First-principles data

formula & symmetry & case & theory & remark & surface energy [J/m2] \\
\hline
ZnAl2Se4 & Fd-3m & (100) surface & r2SCAN meta-GGA & - & 0.5 \\
Th2COTe & Cccm & (100) surface & r2SCAN+rVV10 & - & 0.9 \\
(11-20)-oriented α-BFO surface & - & - & r2SCAN+U & - & 1.1 \\
(101)-oriented MoMnFe surface & P4122, No. 91 & - & r2SCAN meta-GGA & - & 2.4 \\
(10-14)-oriented K7Ti8Te16 surface & R-3m, No. 166 & - & r2SCAN+rVV10 & - & 0.3 \\
(110)-oriented Mn4Ge surface & I4/m, No. 87 & - & r2SCAN meta-GGA & - & 1.6 \\
(131)-oriented RbCdInBi2 surface & Cmme, No. 67 & - & r2SCAN meta-GGA & - & 0.2 \\
(130)-oriented beta-molybdenum monoboride surface & - & - & r2SCAN meta-GGA & - & 2.8 \\
(110)-oriented Mn9Cu3Ga4 surface & P4/mmm, No. 123 & - & r2SCAN meta-GGA & - & 1.4 \\
WFe3P2 & Pmn21 & (001) surface & r2SCAN meta-GGA & - & 2.1 \\
(101)-oriented VPd2 surface & Pnma, No. 62 & - & r2SCAN meta-GGA & - & 1.8 \\
(311)-oriented V2SiO4 surface & Fd-3m, No. 227 & - & r2SCAN+U & may be polar & 1.9 \\